{"compound": "Li₄Sr₃Sb₄", "space_group": "Immm", "system": "crystal structure from r²SCAN, cell edges a, b, c in order of increasing length", "method": "LAK + Boltzmann transport with a constant mean free path", "remark": "the same calculation in r2SCAN missed its lab check; without dispersion, so weakly bound layers or chains may lie too far apart; its Fermi surface is small, so slight doping could change this greatly; a component's sign depends on the scattering that is assumed; so anisotropic that a polycrystal's value can lie far from the mean", "ordinary weak-field Hall coefficient at 295 K (negative if electron-like) (field along a) [×10⁻¹⁰ m³/C]": 102, "ordinary weak-field Hall coefficient at 295 K (negative if electron-like) (field along b) [×10⁻¹⁰ m³/C]": 265, "ordinary weak-field Hall coefficient at 295 K (negative if electron-like) (field along c) [×10⁻¹⁰ m³/C]": -54.9, "ordinary weak-field Hall coefficient at 295 K (negative if electron-like) (averaged over directions) [×10⁻¹⁰ m³/C]": 104}
{"compound": "the gas-phase dissociation AlMe(SiH3)⁺ → Al(SiH3)⁺ + CH3", "method": "ωB97M-V//ωB97X-D3(BJ)", "remark": "not checked against measurements", "dissociation energy at 0 K [eV]": 3.25}
{"compound": "amorphous multicomponent oxide with In, Ga and Zn cations in a mole ratio of 5:1:3", "system": "O atom (bonded to 3 In and 1 Zn; 3.78 Å from the defect) at interstitial H (charge -1; as H on metal; nearest metals In at 1.8 Å, In at 2.1 Å, Zn at 2.3 Å, In at 3.2 Å and In at 3.3 Å)", "method": "HSE06 on r2SCAN geometries", "remark": "such values missed their lab check; a learned potential made the glass; usually not the lowest form at this charge; includes a lasting rearrangement of the glass", "quadrupole coupling C_Q of ¹⁷O [MHz]": 1.74}
{"compound": "amorphous In-Zn oxide (In:Zn = 2:1)", "system": "O atom (bonded to 3 In and 1 Zn; 2.75 Å from the defect) at an O vacancy holding one H (charge -1; as H on metal; the missing O was bonded to 3 In and 1 Zn; nearest metals Zn at 1.8 Å, In at 1.8 Å, In at 2.2 Å, Zn at 2.9 Å and In at 3.2 Å)", "method": "r2SCAN meta-GGA", "remark": "not checked against measurements; a learned potential made the glass; it may ionize in a larger cell; metals trap two of the electrons, and in HSE06 such forms are almost never as stable as charge +1; without the cell's charged background, about 0.2 eV higher per unit of positive charge; with the core hole its sign may differ", "initial-state O 1s binding-energy shift (relative to its element's mean in the defect-free film) [eV]": 0.00, "initial-state O 1s binding-energy shift (relative to the same atom without the defect) [eV]": 0.06}
{"compound": "the reaction Ru(CH2CHCH2)2* → Ru(CH2CHCH2)* + CH2CHCH2* on Ru(0001)", "method": "optB88-vdW//rev-vdW-DF2", "remark": "the same calculation in rev-vdW-DF2 missed its lab check; the barrier may be far too high, as the path may not begin at the reactant's lowest pose", "activation barrier from the adsorbed reactant [eV]": 0.54}
{"compound": "product complex of the gas-phase ligand exchange Ta((CH3)3CN)(N(CH3)2)3 + Si2H6 → TaH((CH3)3CN)(N(CH3)2)2 + CH3N(CH3)SiH2SiH3", "system": "spin multiplicity 1", "method": "r2SCAN-D4//ωB97X-D3(BJ)", "remark": "not checked against measurements", "enthalpy at 298 K relative to the separated reactants [kJ/mol]": 8.5}
{"compound": "Te-doped 4H-SiC (P6₃mc, 1.3×10²¹ cm⁻³, 2.78% of Si sites substituted)", "system": "periodic array of neutral dopants, site beside 4 C (quasi-cubic), at the undoped r2SCAN lattice, site symmetry m", "method": "r2SCAN meta-GGA", "remark": "not checked against measurements; another form is close in energy, and other methods may prefer it", "mean nearest-neighbor distance of Te [Å]": 2.125, "shortest nearest-neighbor distance of Te [Å]": 2.090, "longest nearest-neighbor distance of Te [Å]": 2.219, "displacement of Te from the lattice site [Å]": 0.37, "mean nearest-neighbor distance of the replaced atom in the undoped host [Å]": 1.885, "mean linear lattice strain if the cell were freed [%]": 0.494}
{"compound": "the gas-phase ion-pair formation e⁻ + Bi(NH2)2 → Bi(NH2)⁺ + NH2⁻ + e⁻", "method": "CCSD(T)//ωB97X-D3(BJ)", "remark": "not checked against measurements", "thermochemical threshold energy at 0 K [eV]": 8.51}
{"compound": "TiN (100), bare", "system": "reaction Ru(EtCp)(dmpd) → Ru(EtCp)* + dmpd* (Ru(EtCp)(dmpd) = (2,4-dimethylpentadienyl)(ethylcyclopentadienyl)ruthenium) at a full inhibitor layer of trimethoxy(propyl)silane (bound by Si(nPr)(OMe)3 → SiC5H13O2* + CH3O*; 1.7 per nm²), simulation cell cross-section 1.78 nm²", "method": "optB88-vdW//r2SCAN+rVV10", "remark": "not checked against measurements; a structure isn't fully relaxed; from a constrained structure, not a true saddle; its electronic state is in doubt", "activation barrier (from the adsorbed state) [eV]": 5.11}
{"compound": "CsCl-type ScAg", "method": "LAK", "remark": "not checked against measurements", "product ρλ of resistivity and mean free path (constant mean free path) [×10⁻¹⁶ Ω m²]": 9.53}
{"compound": "gaseous SbCl2I⁺", "system": "doublet, cation of: dichloroiodoantimony", "method": "ωB97X-D3(BJ)", "harmonic wavenumber (mode 1 of 6 in ascending order) [cm-1]": 89, "harmonic wavenumber (mode 2 of 6 in ascending order) [cm-1]": 114, "harmonic wavenumber (mode 3 of 6 in ascending order) [cm-1]": 134, "harmonic wavenumber (mode 4 of 6 in ascending order) [cm-1]": 188, "harmonic wavenumber (mode 5 of 6 in ascending order) [cm-1]": 374, "harmonic wavenumber (mode 6 of 6 in ascending order) [cm-1]": 430}
{"compound": "isolated system of one neutral carbon atom and one neutral phosphorus atom", "system": "lowest electronic state found, interaction energy divided by the bare nuclear Coulomb repulsion", "method": "scalar-relativistic r2SCAN", "remark": "not checked against measurements", "screening function (0.07 Å apart)": 0.628, "screening function (0.1 Å apart)": 0.532, "screening function (0.125 Å apart)": 0.468, "screening function (0.15 Å apart)": 0.415, "screening function (0.2 Å apart)": 0.337, "screening function (0.25 Å apart)": 0.276}
{"compound": "C dangling bond (backed by three Si) with added F near the interface of nitrided SiO2 on the polar faces of 4H-SiC", "system": "1.0 Å into the 4H-SiC from interface 2, the C face, (000-1), of 4H-SiC against nitrided SiO2", "method": "HSE06 hybrid DFT", "remark": "one site in one model; shallow levels aren't counted; a lower structure may be missing", "stable charge across the gap of 4H-SiC [e]": 0.00}
{"compound": "glassy InGaZnO₄", "system": "O atom (bonded to 3 In; 1.93 Å from the defect) at interstitial H (charge -1; as a hydroxyl; nearest metals Ga at 2.3 Å, In at 2.8 Å, In at 2.9 Å, In at 3.2 Å and In at 3.3 Å)", "method": "r2SCAN meta-GGA", "remark": "such values missed their lab check; a learned potential made the glass; it may ionize in a larger cell; metals trap two of the electrons, and in HSE06 such forms are almost never as stable as charge +1", "quadrupole coupling C_Q of ¹⁷O [MHz]": 4.03, "field-gradient asymmetry η": 0.32}
{"compound": "W_6 cluster on 1L-MoS₂", "system": "lowest in energy among the flat-lying isomers", "method": "r2SCAN+rVV10", "shortest W-W distance within the cluster [Å]": 2.26, "shortest distance to a surface S atom [Å]": 2.37, "net Bader charge on the cluster [e]": 1.67, "net Hirshfeld spin moment on the cluster [μB]": 0.5, "adhesion energy against the free cluster frozen in this shape (positive if bound) [eV]": 6.36}
{"compound": "β-gallium oxide", "system": "vacancy-aluminum pair (V_Ga–Al_Ga), charge -1, spin 1, on the Ga site with 4 O at a mean 1.84 Å and the Ga site with 4 O at a mean 1.84 Å, about C2h symmetry, nucleus: Ga with 6 O at 1.92 to 2.09 Å, 1.97 Å from the atom with the most spin, mean of 4 alike", "method": "r2SCAN on HSE06 geometries", "remark": "the isotropic part lacks core polarization; in a test radical the isotropic part was over 25% off the all-electron value", "isotropic ⁶⁹Ga hyperfine coupling a [MHz]": -46.0, "axial ⁶⁹Ga hyperfine coupling b (A∥ = a + 2b) [MHz]": -0.23}